formula & space group & case & method & remark & result \\
\hline
ZrO2 (polar orthorhombic Pca2₁) doped with Mg on 3.12% of the cation sublattice and charge-balanced by vacancies on 1.56% of O sites & - & (111) film at +1% biaxial strain, one quasi-random Zr31MgO63 cell & r2SCAN+rVV10 & - & volumetric mass density 5.840 g/cm3; effective polar phonon wavenumber 293 cm⁻¹ \\
Gd,F-codoped polar orthorhombic Hf0.5Zr0.5O2 (Pca2₁) with Gd on 3.12% of cation sites and F on 1.56% of anion sites & - & stress-free, one quasi-random Zr16Hf15GdO63F cell & r2SCAN+rVV10 & - & volumetric mass density 8.179 g/cm3; effective polar phonon wavenumber 306 cm⁻¹ \\
wz-AlN:Ga,La with 8.33% Ga and 8.33% La as percentages of all cation sites & - & stress-free, one quasi-random Al40Ga4La4N48 cell & r2SCAN+rVV10 & - & volumetric mass density 4.005 g/cm3; effective polar phonon frequency normal to the c axis 577 cm⁻¹; effective polar optical phonon frequency parallel to the c axis 533 cm⁻¹ \\
wurtzite AlN with B on 8.33% of the cation sites and Y on 8.33% of the cation sites & - & stress-free, one quasi-random Al40B4Y4N48 cell & r2SCAN+rVV10 & - & volumetric mass density 3.526 g/cm3; effective polar phonon frequency normal to the c axis 605 cm⁻¹; effective polar optical phonon frequency parallel to the c axis 569 cm⁻¹ \\
HfO2 (polar orthorhombic Pca2₁) doped with Sc on 6.25% of the cation sublattice and charge-balanced by vacancies on 1.56% of O sites & - & (001) film at -1% biaxial strain, one quasi-random Hf30Sc2O63 cell & r2SCAN+rVV10 & - & volumetric mass density 10.244 g/cm3; effective polar phonon wavenumber 321 cm⁻¹ \\
wurtzite GaN with Gd on 8.33% of the cation sites & - & (0001) film at +1% biaxial strain, one quasi-random Ga44Gd4N48 cell & r2SCAN+rVV10 & - & volumetric mass density 6.305 g/cm3; effective polar phonon frequency normal to the c axis 519 cm⁻¹; effective polar optical phonon frequency parallel to the c axis 484 cm⁻¹ \\
solid Ti(C14H16Ge) (C14H16Ge has SMILES [CH3][Ge]([CH3])([C]1=CC=CC=C[CH-]1)[c-]1cccc1) & - & molecular crystal, space group Pnma, 4 formula units per primitive cell & rev-vdW-DF2 & - & volumetric mass density 1.643 g/cm3; shortest cell axis length 7.442 Å; second-longest unit-cell edge 11.892 Å; maximum lattice parameter, max(a, b, c) 13.925 Å \\
dizirconium silicide & I4/mcm, no. 140 & random distribution of silicon vacancies, 6.2 per 100 lattice sites, or 19% of the Si sites & PBEsol & - & crystallographic density Dx 6.13 g/cm3; ΔV/V0 vs. the defect-free crystal with equal site count (uncertainty ≥ 0.5 percentage points) -1.8 % \\
ruthenium aluminide & Pm-3m, no. 221 & random substitution of aluminum by molybdenum, 11.8 per 100 lattice sites, or 24% of the Al sites & PBEsol & - & crystallographic density Dx 8.87 g/cm3; ΔV/V0 vs. the defect-free crystal with equal site count (uncertainty ≥ 0.5 percentage points) 2.4 % \\
monoclinic (P21/c) ZrO2 with Ce on 12.5% of the cation sites & - & clamped to the polar phase's (001) plane at 0% biaxial strain, in its own lowest orientation, one quasi-random Zr28Ce4O64 cell & r2SCAN+rVV10 & - & volumetric mass density 6.016 g/cm3; effective polar phonon wavenumber 334 cm⁻¹ \\
solid C9H27ClGe4 (SMILES [CH3][Ge]([CH3])([CH3])[Ge]([Cl])([Ge]([CH3])([CH3])[CH3])[Ge]([CH3])([CH3])[CH3]) & - & molecular crystal, space group Pa-3, 8 formula units per primitive cell, hypothetical packing copied from the Si analogue & rev-vdW-DF2 & - & volumetric mass density 1.667 g/cm3; lattice constant 15.433 Å \\
scandium trialuminide & Pm-3m, no. 221 & O atoms dispersed at random in the lattice interstices, 12.0 per 100 lattice sites & PBEsol & - & crystallographic density Dx 3.06 g/cm3; ΔV/V0 vs. the defect-free crystal with equal site count (uncertainty ≥ 0.5 percentage points) 7.1 % \\
wz-GaN:Sr,Hf with 4.17% Sr and 4.17% Hf as percentages of all cation sites & - & stress-free, one quasi-random Ga44Sr2Hf2N48 cell & r2SCAN+rVV10 & - & volumetric mass density 6.284 g/cm3; effective polar phonon frequency normal to the c axis 535 cm⁻¹; effective polar optical phonon frequency parallel to the c axis 499 cm⁻¹ \\
ZrO2:C (3.12 cat%) in the monoclinic P21/c phase & - & stress-free, one quasi-random Zr31CO64 cell & r2SCAN+rVV10 & - & volumetric mass density 5.700 g/cm3; effective polar phonon wavenumber 355 cm⁻¹ \\
Hf0.5Zr0.5O2 in the tetragonal P42/nmc structure with Cd replacing 3.12% of the cations, charge-balanced by vacancies on 1.56% of the O sites & - & stress-free, one quasi-random Zr16Hf15CdO63 cell & r2SCAN+rVV10 & - & volumetric mass density 8.184 g/cm3; effective polar phonon wavenumber 177 cm⁻¹ \\
palladium silicide & P-62m, no. 189 & random distribution of palladium vacancies, 5.8 per 100 lattice sites, or 9% of the Pd sites & PBEsol & a cell changed shape, which a film might not allow & crystallographic density Dx 9.11 g/cm3; ΔV/V0 vs. the defect-free crystal with equal site count (uncertainty ≥ 0.5 percentage points) -2.7 % \\
Hf0.5Zr0.5O2 (polar orthorhombic Pca2₁) doped with Nd on 12.5% of the cation sublattice and charge-balanced by vacancies on 3.12% of O sites & - & stress-free, one quasi-random Hf14Zr14Nd4O62 cell & r2SCAN+rVV10 & - & volumetric mass density 7.986 g/cm3; effective polar phonon wavenumber 283 cm⁻¹ \\
HfO2 in the tetragonal P42/nmc structure with Y replacing 6.25% of the cations, charge-balanced by vacancies on 1.56% of the O sites & - & clamped to the polar phase's (001) plane at -3% biaxial strain, in its own lowest orientation, one quasi-random Hf30Y2O63 cell & r2SCAN+rVV10 & - & volumetric mass density 10.499 g/cm3; effective polar phonon wavenumber 215 cm⁻¹ \\
N-doped Pca2₁ ZrO2 with N substituting on 3.12% of the anion sublattice and compensating O vacancies on 1.56% of O sites & - & (111) film at 0% biaxial strain, Zr32O61N2 cell & r2SCAN+rVV10 & - & volumetric mass density 5.980 g/cm3; effective polar phonon wavenumber 307 cm⁻¹ \\
tantalum carbide & Fm-3m, no. 225 & random substitution of tantalum by tungsten, 12.0 per 100 lattice sites, or 24% of the Ta sites & PBEsol & - & crystallographic density Dx 14.9 g/cm3; ΔV/V0 vs. the defect-free crystal with equal site count (uncertainty ≥ 0.5 percentage points) -1.5 % \\
Hf0.5Zr0.5O2:Ge (18.8 cat%) in the monoclinic P21/c phase & - & stress-free, one quasi-random Hf13Zr13Ge6O64 cell & r2SCAN+rVV10 & the monoclinic phase is strongly distorted & volumetric mass density 7.577 g/cm3; effective polar phonon wavenumber 337 cm⁻¹ \\
titanium disilicide & Fddd, no. 70 & random substitution of silicon by titanium, 2.9 per 100 lattice sites, or 4% of the Si sites & PBEsol & - & crystallographic density Dx 4.20 g/cm3; ΔV/V0 vs. the defect-free crystal with equal site count (uncertainty ≥ 0.5 percentage points) 1.2 % \\
Hf0.5Zr0.5O2:Sc,W (6.25 and 3.12 cat%, respectively) in the monoclinic P21/c phase & - & stress-free, one quasi-random Zr15Hf14Sc2WO64 cell & r2SCAN+rVV10 & - & volumetric mass density 7.775 g/cm3; effective polar phonon wavenumber 346 cm⁻¹ \\
Hf0.5Zr0.5O2 in the tetragonal P42/nmc structure with Mg replacing 3.12% of the cations, charge-balanced by vacancies on 1.56% of the O sites & - & clamped to the polar phase's (111) plane at -1% biaxial strain, in its own lowest orientation, one quasi-random Zr16Hf15MgO63 cell & r2SCAN+rVV10 & the tetragonal cell is distorted, and is tetragonal only on average & volumetric mass density 8.062 g/cm3; effective polar phonon wavenumber 235 cm⁻¹ \\
P21/c monoclinic phase of ZrO2 with Tm dopants at 12.5% of cation sites and charge-neutralizing O vacancies at 3.12% of sites & - & stress-free, one quasi-random Zr28Tm4O62 cell & r2SCAN+rVV10 & - & volumetric mass density 6.118 g/cm3; effective polar phonon wavenumber 343 cm⁻¹ \\
tetragonal (P42/nmc) ZrO2 doped with 12.5 at.% Ti (cation basis) & - & clamped to the polar phase's (001) plane at 0% biaxial strain, in its own lowest orientation, one quasi-random Zr28Ti4O64 cell & r2SCAN+rVV10 & the tetragonal cell is distorted, and is tetragonal only on average & volumetric mass density 5.845 g/cm3; effective polar phonon wavenumber 207 cm⁻¹ \\
Hf0.5Zr0.5O2 in the tetragonal P42/nmc structure with Sr replacing 6.25% of the cations, charge-balanced by vacancies on 3.12% of the O sites & - & clamped to the polar phase's (001) plane at -2% biaxial strain, in its own lowest orientation, one quasi-random Hf15Zr15Sr2O62 cell & r2SCAN+rVV10 & the tetragonal cell is distorted, and is tetragonal only on average & volumetric mass density 8.117 g/cm3; effective polar phonon wavenumber 261 cm⁻¹ \\
Hf0.5Zr0.5O2 in the tetragonal P42/nmc structure with Cd replacing 9.38% of the cations, charge-balanced by vacancies on 4.69% of the O sites & - & stress-free, one quasi-random Zr15Hf14Cd3O61 cell & r2SCAN+rVV10 & the tetragonal cell is distorted, and is tetragonal only on average & volumetric mass density 8.049 g/cm3 \\
solid HfSn(OtBu)6 & - & molecular crystal, space group P3, 3 formula units per primitive cell & rev-vdW-DF2 & - & volumetric mass density 1.604 g/cm3; lattice constant a 16.893 Å; lattice constant c 9.246 Å \\
solid Rh(C5Me5)(cod) & - & molecular crystal, space group P21/c, 4 formula units per primitive cell, hypothetical packing copied from the Co analogue & rev-vdW-DF2 & - & volumetric mass density 1.492 g/cm3; unit-cell length along the unique axis 9.375 Å; lowest optical phonon frequency at q = 0 32 cm⁻¹ \\
tetragonal (P42/nmc) HfO2 doped with 12.5 at.% Ti (cation basis) & - & clamped to the polar phase's (001) plane at +2% biaxial strain, in its own lowest orientation, one quasi-random Hf28Ti4O64 cell & r2SCAN+rVV10 & the tetragonal cell is distorted, and is tetragonal only on average & volumetric mass density 9.581 g/cm3; effective polar phonon wavenumber 242 cm⁻¹ \\
TaN & P-6m2 & randomly placed N vacancies, 5.9 per 100 lattice sites, or 12% of the N sites & PBEsol & - & crystallographic density Dx 15.2 g/cm3; ΔV/V0 vs. the defect-free crystal with equal site count (uncertainty ≥ 0.5 percentage points) -0.3 % \\